First-principles data

Ag1 Al1 Mg2 in P6₃/mmc, No. 194; r2SCAN meta-GGA; theoretical E_g 0.0 eV
Al2 As2 In3 P3 in R3m, No. 160, at 4 GPa; r2SCAN meta-GGA; theoretical minimum vertical band gap 1.416 eV